Calculated properties

Task: estimate the PBE0-D3(BJ) result for gaseous Co(EtCp)2 (remark: a ground state's spin is unsure).
Answer: closest cobalt-carbon contact between central atom and ligand 2.071 Å, length of the longest bond between the Co center and a ligand C atom 2.134 Å, net atomic charge of the central Co (IAO analysis) 0.92 e and Bader charge on the central Co 0.74 e

Task: estimate the ωB97X-D3(BJ) result for gaseous Co(CO)2(NO)(N2)⁺ (doublet, cation of: dicarbonyl(dinitrogen)(nitrosyl)cobalt).
Answer: shortest center-to-ligand Co-C distance 1.956 Å, longest center-to-ligand Co–C distance 1.984 Å, shortest center-to-ligand Co-N distance 1.830 Å, longest center-to-ligand Co–N distance 2.088 Å, C–Co–C angle 99 deg and C-Co-N bond angle (min.) 100 deg

Q: What does ωB97X-D3(BJ) give for gaseous CoCp⁺ (quartet, cation of: (cyclopentadienyl)cobalt)?
A: The shortest center-to-ligand Co-C distance is 2.117 Å and the longest center-to-ligand Co–C distance is 2.186 Å.

Q: What does ωB97X-D3(BJ) give for gaseous Co(MeCp)H (name: hydrido(methylcyclopentadienyl)cobalt)?
A: The shortest center-to-ligand Co-C distance is 2.184 Å, the longest center-to-ligand Co–C distance is 2.300 Å, the centre-to-ligand Co–H distance is 1.576 Å and the H-Co-MeCp angle is 147 degrees.

Task: estimate the ωB97X-D3(BJ) result for gaseous Co(allyl)(CO)2⁺ (doublet, cation of: (allyl)dicarbonylcobalt).
Answer: shortest center-to-ligand Co-C distance 1.885 Å, longest center-to-ligand Co–C distance 2.058 Å, C–Co–C angle 103 deg, smallest C-Co-allyl angle 128 degrees and largest C-Co-allyl angle 129 degrees

Q: What does ωB97X-D3(BJ) give for gaseous Co(EtCp)2⁻ (triplet, anion of: bis(ethylcyclopentadienyl)cobalt)?
A: The shortest center-to-ligand Co-C distance is 2.241 Å, the longest center-to-ligand Co–C distance is 2.279 Å and the EtCp-Co-EtCp angle is 180 degrees.

Q: What does PBE0-D3(BJ) give for gaseous CoCp(C2H4)(CO)?
A: The closest Co-C separation between the central atom and its ligands is 1.720 Å, the max. Co-C bond length (central atom to ligand) is 2.091 Å, the central Co atomic charge from intrinsic atomic orbitals is 0.77 e and the Bader charge of the central Co atom is 0.64 e.

Q: What does ωB97X-D3(BJ) give for gaseous Co(allyl)(CO)3 (name: (allyl)tricarbonylcobalt)?
A: The shortest center-to-ligand Co-C distance is 1.784 Å, the longest center-to-ligand Co–C distance is 2.065 Å, the smallest C–Co–C bond angle is 97 deg, the widest angle at cobalt between two Co–C bonds is 107 deg, the smallest C-Co-allyl angle is 109 degrees and the largest C-Co-allyl angle is 118 degrees.